Computed values

* amorphous HfO2 with 6.7 OH per nm², reaction O-H* + Hf(NMe2)4 → O-Hf(NMe2)3* + HNMe2 (Hf(NMe2)4 = tetrakis(dimethylamido)hafnium) at a full inhibitor layer of 1-octanethiol (bound by OctSH + OH* → C8H17S* + H2O; 4.2 per nm²), less one molecule per cell,, 1.19 nm² cell: HSE06-D3(BJ)//r2SCAN+rVV10 (remark: not checked against measurements; an unconfirmed saddle; one patch of a glass that a learned potential made) ΔETS (vs. separated reactants) 1.08 eV, activation barrier relative to the adsorbed state 1.85 eV, change in transition-state energy due to the inhibitor (inhibited − uninhibited, most favorable site on each) 3.14 eV
* bare Ru(0001), reaction [C2H3O2]* + HfCp2Me2 → Me* + [C2H3O2]Hf(C5H5)2Me* (HfCp2Me2 = bis(cyclopentadienyl)dimethylhafnium) at a full inhibitor layer of acetic acid (bound by AcOH → C2H3O2* + ½ H2; 7.6 per nm²), 1.57 nm² cell: r2SCAN+rVV10 (remark: not checked against measurements; from a constrained structure, not a true saddle) ΔETS (vs. separated reactants) 4.20 eV, activation barrier relative to the adsorbed state 4.68 eV
* Cu(110) (clean surface), reaction MoO2Cl2 → MoO2Cl* + Cl* at a full inhibitor layer of aniline (bound by aniline → C6H6N* + ½ H2; 3.7 per nm²), 1.08 nm² cell: optB88-vdW//r2SCAN+rVV10 (remark: not checked against measurements; an inhibitor lifts off the surface, over an unknown barrier; includes a rearrangement of the surface; the inhibitors move aside, over an unknown barrier; the top may be a constrained point on the way into the layer) ΔETS (vs. separated reactants) 0.85 eV
* Mo native oxide, modeled as a-MoO3 with 4.1 OH/nm², reaction MoCl5 → MoCl4* + Cl* at a full inhibitor layer of bis(dimethylamino)dimethylsilane (bound by SiMe2(NMe2)2 + H* → SiC4H12N* + C2H7N; 2.0 per nm²), 1.46 nm² cell: optB88-vdW//r2SCAN+rVV10 (remark: not checked against measurements; an unconfirmed saddle; one patch of a glass that a learned potential made) ΔETS (vs. separated reactants) -0.94 eV, change in transition-state energy due to the inhibitor (inhibited − uninhibited, most favorable site on each) -0.07 eV
* amorphous Al2O3 with 7.2 OH per 100 Å² of surface, reaction O-H* + MoO2(acac)2 → O-MoO2(acac)* + Hacac (MoO2(acac)2 = bis(acetylacetonato)dioxomolybdenum) at a full inhibitor layer of acetylacetone (enol) (bound by Hacac + OH* → C5H7O2* + H2O; 3.6 per nm²), 1.11 nm² cell: rev-vdW-DF2//r2SCAN+rVV10 (remark: not checked against measurements; one patch of a glass that a learned potential made; the slab has a lower form) ΔETS (vs. separated reactants) 1.85 eV, ΔEr for forming the adsorbed products from the non-interacting reactants 0.07 eV, reaction energy including product desorption, relative to the separated reactants 0.33 eV
* clean TiN(100), reaction [C4H7O2]* + Ru(EtCp)2 → EtCp* + [C4H7O2]Ru(EtCp)* (Ru(EtCp)2 = bis(ethylcyclopentadienyl)ruthenium) at a full inhibitor layer of butanoic acid (bound by nPrCOOH → C4H7O2* + ½ H2; 5.6 per nm²), 1.78 nm² cell: r2SCAN+rVV10 (remark: not checked against measurements; from a constrained structure, not a true saddle) ΔETS (vs. separated reactants) 7.34 eV, activation barrier relative to the adsorbed state 7.96 eV
* bare cubic-phase TaN(100) with a distortion, reaction Ru(dmbd)(CO)3 → C9H9O3Ru* + H* (by C-H scission, on the surface's metal atoms; Ru(dmbd)(CO)3 = tricarbonyl(2,3-dimethylbutadiene)ruthenium), 1.54 nm² cell: r2SCAN+rVV10 (remark: this method missed its lab check on barriers; a structure isn't fully relaxed; other bonds change too; the ideal slab's distortion is peculiar to this cell) ΔETS (vs. separated reactants) -2.21 eV
* amorphous WO3 with 4.1 OH per nm² (a model of tungsten's native oxide), carrying the product of O-H* + Mo(MeCp)(CO)2(NO) → O-Mo(CO)2(NO)* + MeCpH, reaction Mo(CO)2(NO)* + H2 → MoH(CO)2(NO)* + H* (with that H on an atom that held the fragment), 1.46 nm² cell: rev-vdW-DF2//r2SCAN+rVV10 (remark: not checked against measurements; a lower path may exist; one patch of a glass that a learned potential made; the path was followed in a higher electronic state; the precursor's own reaction is doubtful) ΔETS (vs. separated reactants) 1.14 eV